Q: What does DFT (r2SCAN) give for Mn on Si's site at the perfect screw dislocation in Si (Fd-3m) (Burgers vector 1/2⟨110⟩, line along ⟨110⟩, core structure: glide set, reconstructed with a double period, one defect per 15.4 Å of line)?
A: The distance between manganese and its closest atom in the bulk, charge 0 is 2.41 Å, the q_Löwdin(Mn), bulk, defect charge 0 is 0.85 e, the m_Hirshfeld(Mn) in the bulk, q = 0 is 3.49 Bohr magnetons and the defect-induced volume change upon relaxation in the bulk, charge 0 is 2.8 Å^3.